bare rutile TiO2(110), surface Ti atom (bonded to 5 O, and to C of the adsorbate; 0.9 Å below the adsorbate-free surface's top heavy atom) beside the adsorbed product of the step AlMe3 → AlMe2* + Me*, coverage 0.87 per nm²
functional: r²SCAN ΔSCF on r²SCAN+rVV10 geometries
remark: its lab check passed, but had no case like this; the product may have lower forms; less sure, as electrons probably drifted into a level that the hole pulls down; less sure for a transition metal in a compound
core-level Ti 2p3/2 binding-energy shift (relative to the substrate's own line): -0.38 eV
final-state (screening) part of the Ti 2p3/2 shift (relative to the substrate's own line): 0.19 eV